| Crystal | Space group | Functional | Calculated electronic band gap [eV] |
|---|---|---|---|
| As4BeMgPb2 | I-4, no. 82 | SCAN0 | 0.98 |